Task: estimate the r2SCAN ΔSCF on r2SCAN+rVV10 geometries result for an N atom (bonded to 2 C and Ta; N-C 1.45 Å, N-Ta 1.94 Å; one of 2 alike) of intact adsorbed Ta(NMe2)5 on bare NiSi(010), in the setting Pnma, whose b is the shortest axis (coverage 0.44 per nm²) (remark: not checked against measurements; the thin slab distorts; the surface is metastable, as it has a lower form; at best metastable, as a reacted form is lower).
Answer: initial-state part of the N 1s shift (relative to N bonded to 2 C and Ta in gaseous Ta(NMe2)5, a mean over 5 such atoms, after adding the adsorbate-free surface's work function) 2.91 eV